DFT results

PBE run on Pt [Fm-3m], Pd_Pt center, 1/27 substitution finished: ΔE_sub = -0.1 eV